First-principles data

amorphous InGaZnO$_4$ cooled from the melt at 270 K/ps, O atom (bonded to 1 In, 1 Ga and 2 Zn; to 1 In, 1 Ga and 1 Zn without the defect; 3.40 Å from the defect) at interstitial H (charge +1; as a hydroxyl; nearest metals In at 2.7 Å, Zn at 2.8 Å, In at 2.8 Å, In at 3.1 Å and In at 3.1 Å)
functional: r²SCAN
remark: not checked against measurements; a learned potential made the glass; includes a lasting rearrangement of the glass; without the cell's charged background, about 0.2 eV higher per unit of positive charge; with the core hole its sign may differ
initial-state O 1s binding-energy shift (relative to its element's mean in the defect-free film): -0.02 eV
initial-state O 1s binding-energy shift (relative to the same atom without the defect): 0.00 eV